DFT results

Task: estimate the transition-state theory on HSE06-D3(BJ)//r²SCAN+rVV10 result for the etch step (*O)3Si(CH3) + HF(g) → (*O)2SiF(CH3) + *OH (HF breaking the Si-O back bond) on amorphous SiO2 with 4.1 Si-CH3 per nm² (at the Si that starts bonded to O at 1.62, O at 1.64, O at 1.67 and C at 1.85 Å, whose 1.62 Å bond breaks, 1.45 nm² cell) (remark: r2SCAN+rVV10 missed its lab check on barriers; may include the release of crowding strain; one patch of a glass that a learned potential made; one site of one small amorphous model).
Answer: log10 of the reaction rate per free site in s⁻¹ from the gas phase at 1 Torr and 25 °C -11.3, log10 of the reaction rate per free site in s⁻¹ from the gas phase at 1 Torr and 250 °C -5.4, log10 of the reaction rate per free site in s⁻¹ from the gas phase at 1 Torr and 600 °C -2.3, log10 of the forward rate constant (s⁻¹) at 25 °C, starting from the adsorbed reactant -7.7, log10 of the forward rate constant (s⁻¹) at 250 °C, starting from the adsorbed reactant 0.5 and log10 of the forward rate constant (s⁻¹) at 600 °C, starting from the adsorbed reactant 4.9

Q: What does r²SCAN+rVV10//rev-vdW-DF2 give for the surface reaction CHOH_ads → HCO_ads + H_ads on single-crystal Cu(111) (remark: not checked against measurements)?
A: The ΔE of reaction with adsorbates at infinite separation is -0.35 eV.

Task: estimate the r2SCAN meta-GGA result for regular network Si-O bond near the interface of a-SiO2 with an a-HfO2 overlayer (1.3 Å into the amorphous SiO2 from interface 1, total charge 0, reaction: Si-O + HF → Si-F + H-O) (remark: one path at one site in one model; an end point may not be fully relaxed; more than one step, with one saddle converged; not checked against measurements).
Answer: reverse barrier 0.12 eV

Q: What does RPBE on r²SCAN+rVV10 geometries give for free-standing h-BN monolayer with one B vacancy and one Au adatom, at 2% biaxial tensile strain (remark: the same calculation in r2SCAN+rVV10 missed its lab check)?
A: The E_sheet + E_free atom − E_sheet+atom at the most stable site is 2.94 eV, the saddle-point energy for permeation relative to the free atom is -2.21 eV, the relative energy of the deepest site (zero: adatom on pristine sheet) is -3.10 eV and the relative energy of the pass-through transition state (zero: adatom on pristine sheet) is -2.38 eV.

Task: estimate the HSE06 hybrid DFT result for the C_{O}-H_{i} complex in m-HfO2 (charge 0, spin 1/2, on the O site with 3 Hf at a mean 2.08 Å, about C1 symmetry, nucleus: Hf with 6 O at 2.08 to 2.21 Å, 1 C at 2.18 Å and 1 H at 2.24 Å, 2.18 Å from the atom with the most spin) (remark: this charge is never the stable one; the isotropic part lacks core polarization).
Answer: smallest-magnitude principal value of the ¹⁷⁷Hf hyperfine tensor 20.5 MHz, ¹⁷⁷Hf principal hyperfine coupling constant (middle by magnitude) 21.6 MHz and ¹⁷⁷Hf principal hyperfine coupling constant (largest in magnitude) 31.7 MHz

Q: What does RPBE//rev-vdW-DF2 give for Al(C2H5)(acac) adsorbed on Al-terminated θ-CuAl2(001) (acac: acetylacetonate) (remark: the same calculation in rev-vdW-DF2 missed its lab check)?
A: The reaction energy to form it from solid aluminum and gaseous CH4, H2O and H2 is 5.76 eV.

Q: What does PBEsol on r²SCAN geometries give for an additional Sb atom in porous low-k organosilicate (SiCOH) containing two CH3 groups for every three Si (q = -1, midgap Fermi level, mean over the most stable site in each supercell) (remark: not checked against measurements; the glass is a bond-switching model)?
A: The E_sol (ref. bulk Sb) is 3.71 eV and the solution energy relative to a free Sb atom is 0.61 eV.

Q: What does LAK on r²SCAN geometries give for an O atom (bonded to 1 In, 1 Ga and 1 Zn; 2.93 Å from the defect) at an O vacancy (charge +2; the missing O was bonded to 2 In, 1 Ga and 1 Zn; nearest metals Zn at 2.5 Å, In at 2.5 Å, Ga at 2.7 Å, In at 2.8 Å and Zn at 3.1 Å) in amorphous InGaZnO4 (remark: such values missed their lab check; a learned potential made the glass)?
A: The ¹⁷O C_Q is 5.44 MHz.

Q: What does r2SCAN meta-GGA give for Sn diffusing by the vacancy mechanism in cubic CoSi2 in Fm-3m (on the Si sublattice, in a pair with one Si vacancy) (remark: not checked against measurements; a structure wasn't relaxed in its final electronic state; activation energies built on it missed their lab check)?
A: The activation energy for migration in three dimensions is 1.52 eV and the peak energy of the highest impurity–vacancy exchange step, measured from the most strongly bound impurity–vacancy pair is 1.52 eV.

Q: What does r²SCAN with half a core hole give for an O atom (neighbours Ga at 1.90 Å (which has 5 O), In at 2.12 Å (5 O), In at 2.17 Å (5 O), In at 2.35 Å (5 O); 3.16 Å from the defect) at an O vacancy (charge +2; the missing O was bonded to 2 In and 2 Zn; nearest metals In at 2.0 Å, Zn at 2.4 Å, In at 2.7 Å, Zn at 2.8 Å and In at 3.4 Å) in a-InGaZnO (In:Ga:Zn = 4:1:1) (1 eV broadening applied, energy calibrant: measured ZnO peak) (remark: such values missed their lab check; a learned potential made the glass; includes a lasting rearrangement of the glass)?
A: The oxygen K-edge XAS onset (0.25 Mb cross-section threshold) is 531.59 eV, the absorption-weighted mean photon energy ⟨E⟩ at the O K edge from 528 to 548 eV is 538.70 eV, the position of the 1st of 3 absorption peaks at the O K edge is 534.5 eV, the absorption peak position E_peak at the O K edge (peak 2 of 3) is 537.9 eV and the O K-edge absorption peak energy (3rd of 3 peaks) is 540.8 eV.

Q: What does r²SCAN on r²SCAN+rVV10 geometries give for a surface Al atom (bonded to 6 Ni and 4 Al, and to N of the adsorbate; 0.1 Å above the adsorbate-free surface's top heavy atom) beside intact adsorbed NO on clean (110) surface of NiAl (adsorption density 1.08 nm⁻²)?
A: The net Bader charge of the aluminum atom in the ground state is 1.74 e and the Bader charge on core-ionised Al, counting the hole's positive charge is 0.56 e.

Q: What does r²SCAN ΔSCF give for As on Ga's site next to O on As's site in zinc-blende GaAs in F-43m (charge +1, atom: O with 3 Ga at 1.99 to 2.00 Å, part of the defect) (remark: such values missed their lab check; one k-point can split like atoms by about 0.3 eV)?
A: The O 1s binding energy minus that of oxygen substituting for arsenic in charge state +1 is -0.17 eV, the O 1s BE shift due to initial-state effects, relative to the O-on-As defect at q = +1 is -0.25 eV and the final-state contribution to the O 1s core-level shift relative to O on the As site in charge state +1 is 0.08 eV.

Task: estimate the PBE0-D3(BJ) on r²SCAN+rVV10 geometries result for one triplet O2 molecule in amorphous SiOCN with 11 at.% H (Si40O40N18C10H14 model) (at one cell's bottleneck, in a ring of 9 Si, 2 C, 4 N and 3 O atoms, centred 1.97 Å from the nearest atom of the undisturbed glass, closest contact O to H 2.37 Å) (remark: not checked against measurements; the glass is a bond-switching model; the search can miss sites where the gas takes an electron or reacts).
Answer: permeation activation energy EP (maximum along the most favorable pathway through the glass, measured from the free gas) 0.86 eV and ETS − E_min for diffusion (TS: highest point of the easiest path through the glass, min: lowest-energy site) 1.12 eV

Q: What does DFT (PBEsol) give for the (312) twin boundary in rutile SnO2 (remark: not checked against measurements; a lower structure may exist; may depend on the cell's size)?
A: The W_sep is 1.77 J m-2.

Task: estimate the ωB97M-V//r²SCAN+rVV10 result for the etch reaction CoCl2(s) + 2 HBr(g) → CoBr2(g) + 2 HCl(g) of bulk CoCl2 in R-3m (remark: only r2SCAN+rVV10 has a lab check's verdict).
Answer: overall ΔE per removed atom 2.12 eV

Task: estimate the r²SCAN+rVV10//rev-vdW-DF2 result for loss of the CH3C(CH)C(CH2)CH3 ligand from adsorbed Ru(CH3C(CH)C(CH2)CH3)(CO)3, giving Ru(CO)3* + CH3C(CH)C(CH2)CH3*, on Ru(0001) (remark: the same calculation in rev-vdW-DF2 missed its lab check).
Answer: intrinsic activation energy of the surface step, from the adsorbed reactant 0.11 eV

Task: estimate the RPBE//rev-vdW-DF2 result for C15 ScAl2 in Fd-3m.
Answer: ΔfH at T = 298 K within the harmonic approximation -0.476 eV/atom

Q: What does ωB97X-D3(BJ) give for the initial complex formed between RhCl3 and CH3OH in the gas phase before protolytic cleavage to Rh(CH3O)Cl2 and HCl (singlet state)?
A: The r_Rh–Cl (bond cleaved in the reaction) is 2.19 angstrom, the MBO of the Rh–Cl bond that breaks in the reaction is 1.01, the r_H–O (bond cleaved in the reaction) is 0.97 angstrom, the MBO of the H–O bond that breaks in the reaction is 0.92, the d(Rh–O) for the bond formed by the reaction is 2.14 angstrom and the bond order (Mayer) of the Rh–O bond formed on going from reactants to products is 0.32.

Q: What does ωB97M-V//ωB97X-D3(BJ) give for the gas-phase dissociation InHI⁻ → InI⁻ + H (remark: not checked against measurements)?
A: The reaction energy for dissociation at 0 K is 2.56 eV.

Q: What does HSE06 hybrid DFT give for interstitial O near the interface of amorphous Al2O3 on amorphous InGaZn4O7 (0.3 Å into the amorphous Al2O3 from interface 2, bonded to 1 Al + 1 O at charge 0, bonded to 2 Al + 1 Ga at charge -2) (remark: one site in one model; shallow levels aren't counted)?
A: The stable charge state at the a-InGaZn4O7 VBM is 0.00 e and the stable charge state at the CBM of amorphous InGaZn4O7 is -2 e.

Q: What does harmonic transition-state theory on r²SCAN+rVV10//rev-vdW-DF2 give for the reaction RuO4* → RuO3* + O* on Al-terminated RuAl(100) precovered with 2.8 CH3CH(CH2)CH3 per nm² (simulation cell of 1.07 nm² in the surface plane) (remark: the same calculation in rev-vdW-DF2 missed its lab check on clean surfaces' barriers; the surface itself rearranges; the layer rearranges into a higher form than its reference, and a lower one may exist; the barrier may be too high, as the path starts above the reactants' lowest state; no saddle, and the path may rise further; may be too fast, as any rise to the separated fragments isn't counted)?
A: The lg(k_fwd/s⁻¹) at 200 °C is 6.4, the lg(k_fwd/s⁻¹) at 300 °C is 7.6 and the lg(k_fwd/s⁻¹) at 400 °C is 8.4.

Task: estimate the r2SCAN meta-GGA result for an O atom (neighbours Zn at 1.92 Å (which has 4 O), Zn at 1.97 Å (6 O), In at 2.12 Å (5 O), Ga at 2.17 Å (6 O); 2.95 Å from the defect) at an O vacancy (charge 0; the missing O was bonded to 1 In, 1 Ga and 2 Zn; nearest metals Zn at 1.8 Å, Ga at 2.1 Å, In at 2.5 Å, Zn at 2.6 Å and Zn at 2.9 Å) in amorphous In-Ga-Zn oxide (In:Ga:Zn = 1:1:2) (remark: such values missed their lab check; a learned potential made the glass).
Answer: ¹⁷O C_Q 2.87 MHz and asymmetry parameter η of the electric field gradient tensor 0.22

Q: What does r²SCAN+rVV10 give for the etch step (*Si)3Si(CH3) + H2O(g) + H2O(g) → (*Si)3Si(OH) + CH4(g) + H2O(g) (H2O replacing CH3, with a second H2O as the proton's relay) on CH3-terminated Si(111) (one CH3 per top-layer Si) (periodic slab with a lateral area of 1.15 nm²) (remark: not checked against measurements)?
A: The co-adsorption energy of the two reactant molecules (negative if bound) is -0.51 eV, the reaction energy ΔEr (free reactants → free products) is -0.94 eV, the relative energy of the adsorbed product state (separated reactants = 0) is -1.36 eV and the desorption energy E_des of both gas-phase products is 0.43 eV.

Q: What does r²SCAN+rVV10//rev-vdW-DF2 give for the surface reaction CH3_ads → CH2_ads + H_ads on single-crystal Pt(111) (remark: not checked against measurements)?
A: The ΔE of reaction with adsorbates at infinite separation is -0.02 eV.

Q: What does scalar-relativistic LDA give for the phosphorus–cesium neutral-atom pair in isolation (zero of energy at infinitely separated atoms, lowest electronic state obtained) (remark: not checked against measurements)?
A: The interaction energy at a separation of 1.2 Å is 74.60 eV, the interaction energy at a separation of 1.3 Å is 50.28 eV, the interaction energy at a separation of 1.4 Å is 33.31 eV, the interaction energy at a separation of 1.5 Å is 21.68 eV, the interaction energy at a separation of 1.6 Å is 13.83 eV and the interaction energy at a separation of 1.8 Å is 5.111 eV.

Q: What does HSE06 hybrid DFT give for interstitial Ni in wurtzite BeO in P63mc (remark: a lower state may be missing; this method missed its lab check on levels)?
A: The zero-phonon line (ZPL) for hole capture at q = 0 is 5.35 eV, the reorganisation energy λ for hole capture by a centre of charge 0 is 1.97 eV, the mean phonon energy of the q → q + 1 hole-capture transition with q = 0 is 78 meV, the classical NMP hole-capture barrier (initial charge state 0) is 1.46 eV, the Eem (radiative h⁺ capture, initial charge 0) is 3.39 eV and the luminescence band width at room temperature for capture of a hole by the defect with charge 0 is 0.97 eV.

Q: What does a mean-field microkinetic model on r²SCAN+rVV10//rev-vdW-DF2 (worse than guessing on published processes) give for the [RhCl(CO)2]2/purge/SiH2Cl2/purge sequence for thermal RhSi ALD on MnP-structured RhSi(011) with Si termination (cell axes b < a < c) (doses: 10 Pa for 2 s then 100 Pa for 10 s, with 5 s purges) (remark: this model missed its lab check; growth from the precursor alone may be false; the model has no sink for the precursor's carbon, so any that stays limits growth; some by-products' volatility is assumed; saturation is unsure, as dense layers rebuild the surface; self-limited growth)?
A: The net Rh gain per ALD cycle at a substrate temperature of 200 °C is 2.4 atoms/nm² and the net Si gain per ALD cycle at a substrate temperature of 200 °C is 1.8 atoms/nm².

Q: What does DFT-LDA give for h-BN-like GaN with 8.33% Lu substitution on the cation sublattice, layers constrained to be planar (εxx = εyy = -2% referred to the wurtzite phase's (0001) plane, one SQS realization, Ga44Lu4N48) (remark: not checked against measurements)?
A: The cell parameter a is 3.131 angstrom and the c lattice parameter is 5.560 angstrom.

Q: What does HSE06 hybrid DFT give for the Ge_{Zr} defect in baddeleyite (ZrO2) (global-minimum configuration found for each charge state) (remark: not checked against measurements)?
A: The formation energy relative to the unstrained crystal at -1.5% hydrostatic volume strain, defect charge 0 is -69 meV, the formation energy relative to the unstrained crystal at +1.5% hydrostatic volume strain, defect charge 0 is 56 meV, the formation energy at -2% (001) biaxial strain relative to the unstrained crystal, q = 0 is -434 meV, the formation energy at +2% (001) biaxial strain relative to the unstrained crystal, q = 0 is 273 meV, the change in defect formation energy at -1% strain under uniaxial stress along [100], charge state 0 is -31 meV and the change in defect formation energy at +1% strain under uniaxial stress along [100], charge state 0 is 34 meV.

Q: What does r²SCAN+rVV10 give for the reaction Si-C + H2 → Si-H + H-C of one molecule with one Si-C bond in Si42C10O64 model of amorphous silicon oxycarbide containing 9 at.% carbon and no hydrogen (single typical site, bond length 1.89 Å, target Si coordination: 2 O and 2 C, leaving C coordination: 4 Si, angles to the bond at C: 84°, 103°, 112°) (remark: this method missed its lab check on reaction energies; the glass is a bond-switching model)?
A: The ΔrG at 25 °C and gas partial pressures of 1 bar each is 1.25 eV, the ΔrG at 400 °C and gas partial pressures of 1 bar each is 1.76 eV and the ΔrG at 900 °C and gas partial pressures of 1 bar each is 2.46 eV.

Task: estimate the scalar-relativistic r²SCAN result for the iron–tantalum neutral-atom pair in isolation (zero of energy at infinitely separated atoms, lowest electronic state obtained) (remark: not checked against measurements; lacks spin-orbit coupling, which matters here).
Answer: interaction energy at a separation of 1.6 Å -0.152 eV and interaction energy at a separation of 1.8 Å -2.427 eV

Task: estimate the HSE06 on r²SCAN geometries result for 1/6[11-2](111) slip in cubic InAs in F-43m (glide-set plane, n-type with a carrier density of 2×10²⁰ cm^-3) (remark: not checked against measurements; the cell has little or no gap).
Answer: γus (normal relaxation only) 1051 mJ/m² and γ-surface energy at the full slip vector, atoms relaxed only perpendicular to the slip plane 29.8 mJ/m²